DFT results

trigonal Zn<sub>2</sub>Au<sub>2</sub>Ba<sub>3</sub>As<sub>4</sub> in P-3m1, no. 164, Co substitutional on Au (Co<sub>Au</sub>), 1 in every 6 substituted by HSE06 -> calculated energy gap between occupied and unoccupied states 0.181 eV, total spin magnetic moment of the cell 2 μB, maximum local spin moment 1.906 μB
orthorhombic PdTiSi in Pnma, no. 62, Mo substitutional on Ti (Mo<sub>Ti</sub>), 12.5% Mo substitution by r2SCAN -> calculated energy gap between occupied and unoccupied states 0.000 eV
alpha-cristobalite GeO2 in P41212, Be substituting for Ge, 1 in 8 by DD-PBE0 -> calculated energy gap between occupied and unoccupied states 2.922 eV, total spin magnetic moment of the cell 2 μB, maximum local spin moment 0.450 μB
rhombohedral ordered Ge<sub>0.75</sub>Si<sub>0.25</sub> in R3m, no. 160, As substitutional on Ge (As<sub>Ge</sub>) (site 4 of 12), 1 in every 36 substituted by HSE06 -> calculated energy gap between occupied and unoccupied states 0.000 eV